First-principles data

With r2SCAN, we obtain for Gd₃Cu₃Sb₄ in I4̄3d an energy lowering from the most stable collinear to a spiral spin structure of 0.5 meV per magnetic atom.